PBEsol0 predicts that Ba2La2O5 (P21/c) has a calculated band gap E_g of 5.9 eV.

HSE12s gives NbCu2Al (P4/mmm) a calculated band gap E_g of 0.0 eV.

M05-2X predicts that triclinic Cl1 Cs1 I5 Nb1 (P1, no. 1) (using the RbNbI5Cl cell parameters) has a calculated band gap E_g of 3.7 eV.

DFT-HSE06 gives FeCo2Ir2ZnGa2 (Fmm2) a calculated band gap E_g of 0.0 eV.

mBEEF gives trigonal La9 Ru2 Sn3 (P-3m1, no. 164) a calculated band gap E_g of 0.0 eV.

LC-ωPBE gives stillwellite-type calcium borophosphate a calculated band gap E_g of 13.2 eV.

DFT-PBEsol gives tetragonal Ag1 Ta1 Zn6 (P4/mmm, no. 123) a calculated band gap E_g of 0.0 eV.

DFT-HSE06 predicts that tetragonal Ag3 Co4 (I4/mmm, no. 139) (using the Ir4Ag3 cell parameters) has a calculated band gap E_g of 0.0 eV.

r²SCAN+rVV10 gives tetragonal Nb1 Sb1 Ti1 (P4/nmm, no. 129) a calculated band gap E_g of 0.0 eV.

DD-RSH-CAM predicts that tetragonal Br4 K2 Mn1 (I4/mmm, no. 139) (using the Rb2MnBr4 cell parameters) has a calculated band gap E_g of 5.3 eV.

DFT-HSE06 gives tetragonal Al2 B5 Sb7 (I-4m2, no. 119) a calculated band gap E_g of 0.4 eV.

DFT-HSE06 gives GaAl2B2Sb5 (R3m) a calculated band gap E_g of 0.2 eV.

DFT (LDA) predicts that rhombohedral Ta5 V2 (R-3m, no. 166) has a calculated band gap E_g of 0.0 eV.

DFT-r2SCAN predicts that rhombohedral Co1 Nb2 Ru3 (R-3m, no. 166) (using the Nb2Fe3Co cell parameters) has a calculated band gap E_g of 0.0 eV.

rev-vdW-DF2 gives tetragonal Fe1 Mg1 O2 (P4/mmm, no. 123) a calculated band gap E_g of 0.0 eV.

DFT-HSE06 gives trigonal Ge1 O6 Ta1 Y1 (P312, no. 149) (ε_biax = -3% in the (0001) plane, all other strains zero) a calculated band gap E_g of 5.6 eV.

revTPSS gives orthorhombic Mo1 Pd2 (Cmcm, no. 63) a calculated band gap E_g of 0.0 eV.

DFT-HSE06 gives tetragonal Co1 Pt4 Ru2 Ti1 (P4/mmm, no. 123) (remark: not the ground state) a calculated band gap E_g of 0.0 eV.

N12-SX predicts that Hf3ZrSe3Te5 (P3m1) (at 3 GPa) has a calculated band gap E_g of 0.0 eV.

GW (G0W0@HSE06) gives monoclinic Cd1 Li2 Te2 (P2_1/m, no. 11) (0.5 GPa) a calculated band gap E_g of 1.8 eV.

DFT (LDA) predicts that tetragonal Ge1 Mn6 N2 Zn1 (P4/mmm, no. 123) has a calculated band gap E_g of 0.0 eV.

HSE06+D3(BJ) predicts that C12H12Cl4N2Ni (P-1) has a calculated band gap E_g of 2.3 eV.

DFT-HSE06 gives monoclinic ordered Ta0.2Nb0.8 (C2/m, no. 12) (using the ZrNb4 cell parameters) a calculated band gap E_g of 0.0 eV.

TM gives rhombohedral Ag6 Bi1 O8 Sb1 (R3, no. 146) a calculated band gap E_g of 0.0 eV.